Computed values

When Sr4GeO6 (R-3c) is calculated with DFT (r2SCAN), the ⟨γ⟩_Wulff is 1.00 J/m², the percentage area of the main crystallographic form in the equilibrium habit is 29 %, the ECS flatness is 1, the elongation ratio of the Wulff shape is 1.21, the sphericity Ψ of the equilibrium particle shape is 0.96 and the formation energy of a 5 nm nanoparticle is -2.624 eV atom⁻¹. We ran DFT (r2SCAN) on Fe5Ge4 (I4/m) and found that its ⟨γ⟩_Wulff is 1.10 J/m², its percentage area of the main crystallographic form in the equilibrium habit is 57 %, its ECS flatness is 1, its elongation ratio of the Wulff shape is 1.35, its sphericity Ψ of the equilibrium particle shape is 0.89 and its formation energy of a 5 nm nanoparticle is 0.203 eV atom⁻¹. When CuNi17Se2Sn4Te2 (P4mm) is calculated with DFT (r2SCAN), the ⟨γ⟩_Wulff is 0.51 J/m², the percentage area of the main crystallographic form in the equilibrium habit is 75 %, the ECS flatness is 5.71, the elongation ratio of the Wulff shape is 1 and the formation energy of a 5 nm nanoparticle is -0.058 eV atom⁻¹. We ran DFT (r2SCAN) on LiReO4 (C2/m) and found that its ⟨γ⟩_Wulff is 0.12 J/m², its percentage area of the main crystallographic form in the equilibrium habit is 67 %, its ECS flatness is 1.07, its elongation ratio of the Wulff shape is 1.69, its sphericity Ψ of the equilibrium particle shape is 0.84 and its formation energy of a 5 nm nanoparticle is -1.971 eV atom⁻¹. When FeIr5La4 (Pbam) is calculated with DFT (r2SCAN), the ⟨γ⟩_Wulff is 1.30 J/m², the percentage area of the main crystallographic form in the equilibrium habit is 17 %, the ECS flatness is 1.1, the elongation ratio of the Wulff shape is 1.05, the sphericity Ψ of the equilibrium particle shape is 0.96 and the formation energy of a 5 nm nanoparticle is -0.456 eV atom⁻¹. We ran DFT (r2SCAN) on C5GaSbTi6 (P3m1) (face: (0 1 5)) and found that its ⟨γ⟩_Wulff is 0.90 J/m², its percentage area of the main crystallographic form in the equilibrium habit is 57 %, its ECS flatness is 3.38, its elongation ratio of the Wulff shape is 1, its sphericity Ψ of the equilibrium particle shape is 0.68 and its formation energy of a 5 nm nanoparticle is -0.722 eV atom⁻¹. When MgO6V2 (Pbca) is calculated with r²SCAN+U, the ⟨γ⟩_Wulff is 0.48 J/m², the percentage area of the main crystallographic form in the equilibrium habit is 80 %, the ECS flatness is 1.04 and the formation energy of a 5 nm nanoparticle is -2.482 eV atom⁻¹. When AsB7O12 (P2_1/c) is calculated with DFT (r2SCAN) (remark: with most of the surface rearranged), the ⟨γ⟩_Wulff is 0.17 J/m², the percentage area of the main crystallographic form in the equilibrium habit is 44 % and the ECS flatness is 1.86. We ran r²SCAN+rVV10 on BiCsHf2S6 (Pnma) and found that its ⟨γ⟩_Wulff is 0.42 J/m², its percentage area of the main crystallographic form in the equilibrium habit is 37 %, its ECS flatness is 1.47, its elongation ratio of the Wulff shape is 1.51, its sphericity Ψ of the equilibrium particle shape is 0.83 and its formation energy of a 5 nm nanoparticle is -1.372 eV atom⁻¹. We ran r²SCAN+rVV10 on Cs4Sn4Ge5 (I4mm) and found that its ⟨γ⟩_Wulff is 0.19 J/m² and its ECS flatness is 1. We ran DFT (r2SCAN) on Th2Ta (I4/mcm) and found that its ⟨γ⟩_Wulff is 1.31 J/m², its ECS flatness is 1, its elongation ratio of the Wulff shape is 1.05, its sphericity Ψ of the equilibrium particle shape is 0.98 and its formation energy of a 5 nm nanoparticle is 0.569 eV atom⁻¹. When H2O8SrTe2 (P2_1/c) is calculated with DFT (r2SCAN) (remark: with most of the surface rearranged), the ⟨γ⟩_Wulff is 0.54 J/m², the percentage area of the main crystallographic form in the equilibrium habit is 40 %, the ECS flatness is 1.39, the elongation ratio of the Wulff shape is 1.56, the sphericity Ψ of the equilibrium particle shape is 0.87 and the formation energy of a 5 nm nanoparticle is -1.388 eV atom⁻¹. When Mg3Nb2NiO9 (P321) is calculated with DFT (r2SCAN), the ⟨γ⟩_Wulff is 1.26 J/m², the percentage area of the main crystallographic form in the equilibrium habit is 46 %, the ECS flatness is 1.05, the elongation ratio of the Wulff shape is 1, the sphericity Ψ of the equilibrium particle shape is 0.92 and the formation energy of a 5 nm nanoparticle is -2.634 eV atom⁻¹. We ran r²SCAN+rVV10 on BaCu2O4 (Cmmm) and found that its ⟨γ⟩_Wulff is 0.62 J/m², its percentage area of the main crystallographic form in the equilibrium habit is 73 %, its ECS flatness is 1.48, its elongation ratio of the Wulff shape is 1.33, its sphericity Ψ of the equilibrium particle shape is 0.79 and its formation energy of a 5 nm nanoparticle is -1.383 eV atom⁻¹. When rock-salt BaO is calculated with r²SCAN+rVV10, the ⟨γ⟩_Wulff is 0.53 J/m², the percentage area of the main crystallographic form in the equilibrium habit is 100 %, the ECS flatness is 1, the elongation ratio of the Wulff shape is 1, the sphericity Ψ of the equilibrium particle shape is 0.81 and the formation energy of a 5 nm nanoparticle is -2.728 eV atom⁻¹. We ran DFT (r2SCAN) on Cr5S9 (R-3m) and found that its ⟨γ⟩_Wulff is 0.46 J/m², its percentage area of the main crystallographic form in the equilibrium habit is 52 %, its ECS flatness is 1.59, its elongation ratio of the Wulff shape is 1, its sphericity Ψ of the equilibrium particle shape is 0.88 and its formation energy of a 5 nm nanoparticle is -0.780 eV atom⁻¹.